First-principles data

According to DFT-r2SCAN, Y12ZrPd12Sn11 in Amm2 has a ΔE_f of -0.94 eV per atom. According to DFT-r2SCAN, In₁₄MnO₂₄Tc in P-1 has a G of 63 GPa and an elastic modulus (E) of 168 GPa. At the r2SCAN+rVV10 level, As₄K₅ in P2₁ shows a ΔE_f of -0.51 eV per atom. Measurements on As4K5 (C2/m) find a formation enthalpy of -452.7 kJ/mol (298 K). At the DFT-r2SCAN level, a neutral Si vacancy in V10Si3O16 in R-3m shows a vacancy-induced change in total magnetic moment of 0.82 μ_B. At the r2SCAN+rVV10 level, CdNaNi₆Sr₄ in P-3m1 shows a calculated electronic band gap of 0.00 eV. At the DFT-r2SCAN level, AlCu₂Pt₄Zn in Cmmm shows a G of 72 GPa and an elastic modulus (E) of 194 GPa. According to r2SCAN+rVV10, the (010) surface of CsGdZnSe3 in Cmcm has an ionization potential of 3.22 eV. According to r2SCAN+U, orthorhombic barium cerate in Pnma has a bulk modulus K of 120 GPa.